PBE0-D3(BJ)/SMD//B3LYP-D4 with no outer waters and a literature proton hydration energy gives the dissociation of [Ti(H3SiO4)(OH)3(H2O)2] into [TiO(H3SiO4)(OH)2]⁻, H⁺ and 2 H2O in water (ligand, in any protonation state: silicate) (remark: the same calculation in ωB97M-V/SMD missed its lab check; the method's mean absolute error on like measurements is 4.1 log units) a −log Ka at 25 °C of 4.0.
PBEsol gives tetragonal (P42/nmc) Hf0.5Zr0.5O2 with La on 6.25% of the cation sites and compensating vacancies on 1.56% of the O sites (stress-free, one quasi-random Hf15Zr15La2O63 cell) (remark: the same calculation in r2SCAN+rVV10 missed its lab check; the tetragonal cell is distorted, and is tetragonal only on average) a total energy difference with respect to the polar Pca2_1 polymorph of 14.4 meV per formula unit.
rev-vdW-DF2 gives the band of the C-C stretch of CH bonded to two C and Hf (the higher in wavenumber of 2 such; 2 modes per cell) at the reacting site before the step O-H* + O-Hf(C5H5)(NMe2)2* → (O)2Hf(C5H5)(NMe2)* + HNMe2 (earlier: HfCp(NMe2)3 binds at O-H and loses NMe2 as HNMe2) on amorphous SiO2 with 4.1 OH per nm² (1.5 nm² cell) (remark: such values missed their lab check in r2SCAN+rVV10; one small patch, and a learned potential made the glass) an intensity-weighted average harmonic wavenumber of 1361 cm-1.
r2SCAN gives an O atom (bonded to 1 In and 3 Zn; 3.96 Å from the defect) at an O vacancy holding two H (charge 0; as two H on metals; the missing O was bonded to 1 Ga and 2 Zn; nearest metals Zn at 1.7 Å, Ga at 2.2 Å, Zn at 2.6 Å, Zn at 3.3 Å and Ga at 3.7 Å) in reduced-density amorphous InGaZnO4 (ρ = 5.53 g cm⁻³) (remark: not checked against measurements; a learned potential made the glass; includes a lasting rearrangement of the glass; with the core hole its sign may differ) an initial-state chemical shift of the O 1s binding energy from its mean in the defect-free film of 0.05 eV and an O 1s binding energy shift without final-state effects, relative to the same atom in the absence of the defect of 0.06 eV.
r²SCAN on HSE06 geometries gives a vacancy of N in wurtzite GaN in P63mc (charge 0, spin 1/2, about Cs symmetry, nucleus: Ga with 3 N at 1.95 to 1.96 Å, with the most spin) (remark: the isotropic part lacks core polarization; in a test radical the isotropic part was over 25% off the all-electron value) a Fermi contact term for ⁶⁹Ga of 776 MHz and a Ga-69 dipolar hyperfine constant A_dip (A∥ = A_iso + 2A_dip) of 32.5 MHz.
HSE06 (relaxed in HSE06) + transition-state theory with r²SCAN prefactors predicts that oxygen vacancy in amorphous In–Zn–O (In:Zn = 2:1) (average over samples) (remark: a learned potential made the glass; not checked against measurements) has a log10(D [cm²/s]) (q = +2, T = 100 °C) of -16.0, a log10(D [cm²/s]) (q = +2, T = 200 °C) of -12.8, a log10(D [cm²/s]) (q = +2, T = 300 °C) of -10.7 and a log10(D [cm²/s]) (q = +2, T = 400 °C) of -9.2.
r²SCAN + SOC + Boltzmann transport with a constant mean free path gives HfNi2Si2 in I4/mmm (r2SCAN-optimized geometry) (remark: the same calculation in r2SCAN missed its lab check) an apparent carrier conc. n_Hall at 295 K (from magnitude of avg. RH) of 8.40 ×10²² cm⁻³ and a Hall mobility at 295 K normalized to a 1 nm mean free path of 0.759 cm2/V·s.
RPBE//rev-vdW-DF2 gives a CO overlayer on the Si-terminated (011) face of IrSi (b < a < c axis setting) (1.57 nm² surface supercell) (remark: not checked against measurements; the surface itself rearranges; a forced packing, past saturation) an integral adsorption energy per adsorbate at 14.0 nm⁻² (negative if bound) of -0.08 eV.
ωB97M-V//r²SCAN+rVV10 predicts that the reaction Al(hfac)* + F* + Hhfac(g) → Al(hfac)2* + HF(g) at a top Al atom (originally bonded to 3 F and 3 O) on fluorinated alpha-Al2O3(0001), 10.2 F/nm² (reconstructed surface, 1.37 nm² cell) (remark: not checked against measurements; a state may be metastable; the starting site has a lower form; the surface has many rebuilt forms, and lower ones may exist) has a reaction energy of the ligand's uptake of -0.10 eV.
HSE06 + Boltzmann transport with a constant relaxation time predicts that Sc3SnB in Pm-3m (r2SCAN-optimized geometry) (remark: the same calculation in r2SCAN missed its lab check on Hall coefficients for a constant mean free path; the mean Hall coefficient's sign depends on the scattering that is assumed) has an ordinary Hall coefficient R0 in the weak-field limit at 295 K (negative for electron-like carriers) of -35.0 ×10⁻¹⁰ m³/C.
PBEsol on HSE06 geometries gives a C dangling bond (backed by three Si) (charge 0; spin moment 1 μB; 0.9 Å into the 4H-SiC from the interface at the C face (000-1) of 4H-SiC; nearest its centre are C at 0.0 Å, Si at 1.8 Å and Si at 1.8 Å) in a stack of 4H-SiC/SiO2 heterostructure formed on the polar faces (model no. 3) (remark: atoms' shifts narrowly missed their lab check; one small model of the interface) a defect-induced initial-state C 1s CLS of a single atom at 0.0 Å from the centre of the defect of 0.41 eV, a defect-induced initial-state Si 2p binding-energy shift averaged over 3 atoms 1.8 Å from the defect center of -0.05 eV, a defect-induced initial-state C 1s binding-energy shift averaged over 3 atoms 2.9 Å from the defect center of 0.05 eV, a defect-induced initial-state C 1s binding-energy shift averaged over 5 atoms 3.1 Å from the defect center of 0.00 eV, a defect-induced initial-state C 1s CLS of a single atom at 3.2 Å from the centre of the defect of 0.02 eV and a defect-induced initial-state Si 2p CLS of a single atom at 3.4 Å from the centre of the defect of 0.01 eV.
r2SCAN predicts that Nb vacancy (V_{Nb}) diffusion in Nb in Im-3m (diffusion of a constituent element) (remark: not checked against measurements) has an activation energy for migration in three dimensions of 0.56 eV.
LAK on r²SCAN geometries predicts that an H atom (neighbours Zn at 1.78 Å (which has 4 O), Zn at 1.91 Å (4 O), In at 2.09 Å (5 O), Zn at 2.15 Å (5 O); nearest O at 2.14 and 2.27 Å) with the most spin in its sphere at interstitial H (charge 0; as H on metal; nearest metals Zn at 1.8 Å, Zn at 1.9 Å, In at 2.1 Å, Zn at 2.1 Å and In at 3.2 Å) in amorphous 5:1:6 indium-gallium-zinc oxide (remark: a learned potential made the glass; the structure isn't a minimum in HSE06; this form is never the stable one in HSE06) has an integrated s spin density within the atom's PAW sphere of 0.173 electrons.
RPBE+D4 predicts that F-doped Rh(111)/bilayer graphene coincidence interface (area per solute 0.81 nm², commensurate at 13:16 surface cells, twist angle of 13.9°, in-plane strains of -1.6% and -1.6% in the graphene) (remark: the same calculation in r2SCAN missed its lab check; an idealized interface, with no sites tried inside the graphene) has a change in Griffith work of interfacial separation per solute atom (Rice-Wang, negative if embrittling), solute on the rhodium fracture surface of -0.96 eV.
HSE06 gives an O vacancy in rutile GeO2 in P42/mnm (charge +1, spin 1/2, about C2v symmetry, nucleus: O with 3 Ge at 1.86 to 1.95 Å, 1.86 Å from the atom with the most spin) (remark: this charge is never the stable one) an atomic p spin population ρp (PAW sphere) of 0.064 electrons.
B3LYP-D4/C-PCM predicts that the intermediate in the aqueous cleavage of the Ge-H bond of Ge(GeH3)(OH)2-H (a cluster model of germanium) by HF (3 further explicit waters, etchant at 1 mol/L, associative path; at this point: adduct) has a length of the Ge–H bond to the leaving group of 1.535 angstrom, a new Ge–F bond length of 2.098 angstrom and a ∠(new ligand–central atom–leaving group) of 83 °.
HSE06 gives B on Ta's site in B-Ta2O5 in C2/c (remark: this charge state isn't settled) a dNN(B–O) at q = -2 of 1.35 angstrom and a displacement of B from the lattice site in charge state -2 of 1.12 angstrom.
r2SCAN predicts that LiNi2Si in Fm-3m (remark: not checked against measurements) has an electron-phonon coupling constant λ of 0.286, a transport e-ph coupling strength λtr of 0.313 and a logarithmic average phonon frequency ω_log of 19.5 meV.
HISS gives an O vacancy with added H near the interface of amorphous SiO2 on amorphous InGaZnO4 (0.3 Å into the amorphous SiO2 from interface 1) (remark: one site in one model; the passivant doesn't stay bonded at the defect; its depth differs with its charge; the same calculation in HSE06 missed its lab check) a (+3/+1) charge transition level above the a-InGaZnO4 VBM of 2.60 eV.
HSE06 predicts that monoclinic (P21/c) Hf0.5Zr0.5O2 with V on 12.5% of the cation sites and compensating vacancies on 3.12% of the cation sites (stress-free, one quasi-random Zr14Hf13V4O64 cell) (remark: not checked against measurements) has a calculated band gap (counting any defect levels) of 3.78 eV.
r²SCAN+rVV10 gives a shorted metal-ferroelectric-metal structure of Pca2_1 Hf0.5Zr0.5O2(001) with Ti-terminated TiN(111) as top and bottom electrodes (8 cation planes thick, ordered alloy, rock-salt TiN strained to fit the film, abrupt single-domain model, polarization counted from cubic fluorite, with 1 O added for each outermost cation at its top interface, polarized toward the top interface, at the interface that the polarization points away from) (remark: not checked against measurements) an interplanar distance from the film's interfacial cation layer to the nearest electrode plane of 2.77 angstrom, a first-layer buckling of the electrode of 0.16 angstrom, a net charge of the nearer electrode half by Bader partitioning, normalised to interface area of 6.09 e/nm², an average atoms-in-molecules (AIM) charge q(O) of the film's outermost oxygen of -1.40 e and a maximum protrusion of film oxygen beyond the film's outermost cations of 1.67 angstrom.
PBEsol predicts that the band of the Si-H stretch of SiH bonded to Ge and two Si (one mode per cell) at the reacting site after the step Cl* + H* → HCl(g) (with one atom from each of two neighbouring top atoms that aren't dimerised (SiH-Cl and GeH-H); each site atom also has an outer H) on Si(001)-2×1 with all other surface sites capped by H (2.4 nm² supercell) (remark: the product may have lower forms) has a mean internuclear distance r of the bonds taking part in the stretch of 1.506 angstrom.
rev-vdW-DF2 predicts that an ordered monolayer of the amine C8H19N (R-NH2 → RNH2*, R = octyl) on clean (001) surface of monoclinic WO3 (Γ = 3.69 molecules nm⁻², 2/cell) (remark: this kind of calculation missed its lab check) has a d_SAM (top uncoated-surface atom to top adsorbate atom, excl. H) of 6.5 angstrom.
rev-vdW-DF2 gives Mo substituting for one Nb atom at a depth of 3.3 Å in Si-terminated NbSi2(10-12) (remark: this method missed its lab check on pure metals) an E_f(Mo_Nb) with respect to solid Mo and Nb of 0.32 eV and a segregation energy E_seg with respect to the same type of site at a depth of 4.1 Å (negative if this site is favoured) of -0.02 eV.
PBE0-D3(BJ)//ωB97X-D3(BJ) predicts that the gas-phase oxidative addition Ir(acac)(cod) + NH3 → IrH(acac)(NH2)(cod) (acac: acetylacetonate, cod: 1,5-cyclooctadiene) (remark: the same calculation in ωB97M-V missed its lab check on activation energies) has an enthalpy barrier at 298 K with respect to the free reactants on the singlet potential energy surface of 132.4 kJ/mol.
transition-state theory on r²SCAN+rVV10 gives HfCl4 adsorbed on a full inhibitor layer of methanesulfonic acid (bound by MeSO3H → CH3SO3* + ½ H2; 5.4 per nm²) on pristine Cu(111) (1.48 nm² supercell, gas pressure 10 Pa) (remark: not checked against measurements; the reference layer relaxed to a lower form; with estimated vibrations) a log₁₀ of the equilibrium fractional surface coverage of the undissociated molecule at 250 °C, reactions excluded of -2.7.
LDA gives a SnSe2 bilayer with antiparallel layers shifting laterally from AbC AcB to AbC BaC stacking order (P = 4 GPa along the layer normal, ABC notation starting at the bottom, uppercase for anion sites) (remark: not checked against measurements) a Frenkel-Kontorova shear soliton energy of 1.368 eV/nm, a tensile domain wall energy (Frenkel-Kontorova model) of 2.235 eV/nm and a domain wall width w_tensile (FK model) of 2.87 nm.
r²SCAN-D4/SMD//B3LYP-D4 predicts that Si–O hydrolysis (cluster: Si(OH)2F-OSiH3, model for: SiO2, reagent and solvent: water) (3 additional explicit water molecules, pure water, associative pathway, not the lowest one found) (remark: this method missed its lab check) has a Gibbs free energy barrier at 25 °C (largest rise from the reactants or any preceding minimum) of 55.2 kJ/mol.
B2GP-PLYP-D3(BJ)//ωB97X-D3(BJ) gives gaseous Hf(NMe2) (name: (dimethylamido)hafnium) (remark: not checked against measurements; spin-contaminated) an ionisation energy (vertical) of 5.98 eV.
PBEsol (partly with r²SCAN force constants) + T-matrix and Boltzmann transport predicts that an As substitutional on O in β-Ga2O3 in C2/m (3-fold O site (bonded to 2 tetrahedral Ga), q = +1, without phonon–carrier scattering, defect density 1e20 cm⁻³) (remark: the same calculation in r2SCAN missed its lab check on dopants that give free carriers; the defect's scattering is probably a little low) has a mean phonon scattering rate at 1.5 THz due solely to defect-induced IFC changes of 5.6 ns⁻¹, a mean phonon scattering rate at 2 THz due solely to defect-induced IFC changes of 92 ns⁻¹, a mean phonon scattering rate at 3 THz due solely to defect-induced IFC changes of 100 ns⁻¹, a mean phonon scattering rate at 4 THz due solely to defect-induced IFC changes of 110 ns⁻¹ and a mean phonon scattering rate at 6 THz due solely to defect-induced IFC changes of 120 ns⁻¹.
rev-vdW-DF2 predicts that substitutional Cu on one Si site 2.5 Å below the Si-terminated (112) surface of tetragonal WSi2 has a Δz of Cu from the topmost clean-surface atoms (positive outward) of -2.51 angstrom, an off-centre displacement of the copper atom of 0.04 angstrom, a minimum Cu–Si interatomic distance of 2.33 angstrom, a minimum Cu–W interatomic distance of 2.64 angstrom, a Bader charge on Cu of -0.21 e and a largest host-lattice atomic displacement u_max of 0.40 angstrom.
BEEF-vdW on rescaled rev-vdW-DF2 geometries predicts that N_Co in CoSi(100) (Co/Si-terminated, site depth 0.9 Å) (off-site relaxation of N) (remark: the same calculation in rev-vdW-DF2 missed its lab check on pure metals; the clean slab may be magnetic; metastable, as the impurity lies over 1 eV lower away from the site) has a ΔE for host + NH3(g) → host with N replacing one Co + 3/2 H2(g) + Co(s, ferromagnetic) of 3.09 eV.